Simulation summary

r2SCAN gives the (001) surface of BaCrP₂O₈ (C2/m, no. 12) (outermost layer half a plane of Ba, subsurface O) a mean tensile surface stress (τ11 + τ22)/2 of -0.7 N/m.
r2SCAN predicts that the (103) surface of Fe₂YSi₂ (I4/mmm, no. 139) (outermost layer Fe, subsurface Si) has a mean tensile surface stress (τ11 + τ22)/2 of 0.6 N/m.
r2SCAN gives the (101) surface of IrGe (Pnma, no. 62) (outermost layer Ge, subsurface Ir₂Ge) a mean tensile surface stress (τ11 + τ22)/2 of 2.9 N/m.
r2SCAN predicts that the (100) surface of LaAsS3 (Pna21) (ending in S (out of AsS) over As (out of AsS), La, S, S, S, S, La, AsS, AsS and La) has a mean tensile surface stress (τ11 + τ22)/2 of 0.7 N/m.
r2SCAN predicts that the (001) surface of NiGdSb₂ (P4/nmm, no. 129) (outermost layer half a plane of Sb, subsurface Gd) has a mean tensile surface stress (τ11 + τ22)/2 of 0.9 N/m.
r2SCAN gives the (011̄5) surface of Cr₂SrK₂O₈ (R3̄m, no. 166) (outermost layer O, subsurface 2 O) a mean tensile surface stress (τ11 + τ22)/2 of 0.3 N/m.
r2SCAN+rVV10 predicts that the (010) surface of Ag2HgSnSe2S2 (Fmm2) (ending in half a plane of Ag2Se2 over HgSnS2) has a mean tensile surface stress (τ11 + τ22)/2 of 0.2 N/m.
r2SCAN predicts that the (110) surface of Zn₂TiO₄ (zinc orthotitanate) (Imma, no. 74) (outermost layer half a plane of Zn, subsurface ZnTiO₄) has a mean tensile surface stress (τ11 + τ22)/2 of 0.7 N/m.
r2SCAN+U gives the (001) surface of Ca2Fe(PO4)2·4H2O (P-1) (ending in O over OH) a mean tensile surface stress (τ11 + τ22)/2 of 0.9 N/m.
r2SCAN gives the (100) surface of δ-dinickel silicide (outermost layer Ni, subsurface Ni and Si) a mean tensile surface stress (τ11 + τ22)/2 of 2.4 N/m.
r2SCAN+rVV10 gives the (101̄0) surface of BiAgCa (P6₃mc, no. 186) (outermost layer AgBi, subsurface 2 Ca) a mean tensile surface stress (τ11 + τ22)/2 of 0.4 N/m.
r2SCAN gives the (100) surface of Nb₂ScO₆ (P2₁/c, no. 14) (outermost layer O, subsurface Nb) a mean tensile surface stress (τ11 + τ22)/2 of -1.1 N/m.